Crystal & Symmetry & Functional & Transverse sound velocity vt of the polycrystalline aggregate [km s⁻¹] & θD from the mean sound velocity [K] \\
\hline
Co8Ni2Pt & C2/m & PET-OMat-S (machine-learned potential) & 2.927 & 431.5 \\